First-principles data

Within transition-state theory on PBEsol, a lone copper adatom at a close-packed step on Cu(100) whose edge has ruthenium in every second site (remark: the same calculation in r2SCAN+rVV10 missed its lab check on barriers; the added element's arrangement is assumed; the prefactor is assumed, and may be tenfold off) is found to have a step-down rate per path via exchange with a step-edge atom at 25 °C of 83000 s⁻¹, a step-down rate per path via exchange with a step-edge atom at 100 °C of 2.9e+06 s⁻¹, a step-down rate per path via exchange with a step-edge atom at 250 °C of 1.6e+08 s⁻¹ and a step-down rate per path via exchange with a step-edge atom at 400 °C of 1.5e+09 s⁻¹. Within r2SCAN + T-matrix and Boltzmann transport, interstitial H in wurtzite GaN [P63mc] (charge -1, no free-carrier scattering, 1e20 defects/cm³, 300 K, relaxation-time approximation) (remark: this method missed its lab check on dopants that give free carriers; the defect's scattering is probably a little low) is found to have a vibrational frequency below which modes carry 50% of the phonon heat flux of 2.5 THz and a phonon mean free path Λ corresponding to a normalized cumulative thermal conductivity of 50% of 540 nm. Within RPBE, an interstitial chlorine atom in orthorhombic Al1 Cu3 [Pmmn] (with the a axis shorter than b) (remark: not checked against measurements; a host atom left its site as it relaxed; may not be converged with the cell's size) is found to have a formation energy relative to the most stable Cl site in the extreme Cu-rich limit, where a native defect has zero formation energy of 2.03 eV, a formation energy relative to the most stable Cl site in the extreme Al-rich limit, where a native defect has zero formation energy of 1.77 eV and a defect formation energy relative to the lowest-energy Cl site, with chemical potentials halfway between their extremes of 1.78 eV. Within r2SCAN meta-GGA, w-AlN:Y with Y at 16.7% of cation sites ((0001) film at +1% biaxial strain, one quasi-random Al40Y8N48 cell, single domain) (remark: not checked against measurements) is found to have an e33 of 1.92 C/m2, an e31 of -0.65 C/m2, an e15 of -0.30 C/m2 and an effective e31 of a clamped film of -1.44 C/m2. Within HSE06//r2SCAN+rVV10, monolayer H-terminated Si(111) (one H per top Si atom) after uptake of a further 5.2 H atoms per nm² (1.15 nm² cell) (remark: a rebuilt layer, which a real surface needn't reach; r2SCAN+rVV10 missed its lab check on level shifts) is found to have a modification-induced vacuum level shift, measured against the potential deep inside the slab of 0.09 eV. Copper diffusion by exchange with a vacancy in tetragonal Mo1 Si2 [I4/mmm] (on Si's site, paired with a vacancy of Si) was studied in r2SCAN meta-GGA, where its net Bader charge of the Cu atom in the transition state equals -0.19 e, its transition-state copper magnetic moment equals 0.0 Bohr magnetons, its relaxation volume ΔV_rel at the transition state equals 1.2 Å^3, its minimum Cu-Si distance at the transition state equals 2.38 Å and its minimum Cu-Mo distance at the transition state equals 2.67 Å. CH₃F_ads on rhodium (111) was studied in detailed balance with unit sticking on rev-vdW-DF2 (remark: this method missed its lab check on binding energies), where its log10(k_des/s⁻¹) at 200 °C equals 12.2, its log10(k_des/s⁻¹) at 300 °C equals 12.5 and its log10(k_des/s⁻¹) at 400 °C equals 12.6. Within ωB97M-V/SMD//B3LYP-D4 with 12 explicit outer waters and a learned potential's vibrations, the aqueous conversion of [Ga(C3H2O4)(H2O)4]⁺ (octahedral, singlet, ligand bound by 2 carboxyl O) to [Ga(C3H3O4)(OH)(H2O)4]⁺ (octahedral, singlet, ligand bound by 1 carboxyl O, protonated at carboxyl O) (balanced by liquid water; ligand, in any protonation state: malonate) (remark: not checked against measurements; unsure by about 10 kJ/mol) is found to have a standard ΔG at 25 °C of 30.0 kJ mol⁻¹. the cobalt (0001) surface with adsorbed SiCl (0.85 nm² cell) was studied in optB88-vdW//rev-vdW-DF2 (remark: not checked against measurements; the program warned about an electronic state), where its average formation energy per adsorbate at a coverage of 8.2 nm⁻², relative to gas-phase SiH₄, HCl and H₂ equals -1.99 eV. Within HSE06-D3(BJ)//r2SCAN+rVV10, an inhibitor layer of (dimethylamino)trimethylsilane (bound by SiMe3(NMe2) + H* → SiC3H9* + C2H7N) on H-capped germanium (100)-(2×1) surface, one H on each atom of the dimers (1.28 nm² cell) (remark: r2SCAN+rVV10 missed its lab check on layers' densities and losses; the full layer is unfavourable at 200 °C and 100 Pa; this layer may not form) is found to have a reaction energy per additional molecule on increasing the coverage from 2.3 to 3.1 nm⁻² of 0.17 eV and a reaction energy per additional molecule on increasing the coverage from 3.1 to 3.9 nm⁻² of 2.33 eV. Within DFT (PBEsol), zincblende ZnO with 4.17% Sc and 2.08% charge-compensating vacancies on the cation sublattice (stress-free, one quasi-random Zn45Sc2O48 cell) is found to have an a-axis length of 4.559 Å. Within HSE06-D3(BJ)//r2SCAN+rVV10, the reaction [C8H10O2Si]H* + RuO4 → [C8H10O2Si]ORuO2(OH)* at a full inhibitor layer of trimethoxy(phenyl)silane (bound by SiPh(OMe)3 + H* → SiC8H11O2* + CH4O; 2.1 per nm²), less one molecule per cell, on amorphous SiO2 with 4.1 OH per nm² (1.45 nm² cell) (remark: not checked against measurements; a lower path may exist; its electronic state is in doubt; one patch of a glass that a learned potential made; the reference layer relaxed to a lower form; the slab has a lower form) is found to have a ΔETS (vs. separated reactants) of 0.50 eV and a barrier height measured from the adsorbed state of 1.18 eV.